According to GGA-PBEsol, Ca2Y in I4/mmm, tetragonal has an incompressibility of 23 GPa.

At the r2SCAN meta-GGA level, CaBeAlSiSb in P3m1, trigonal shows an incompressibility of 62 GPa.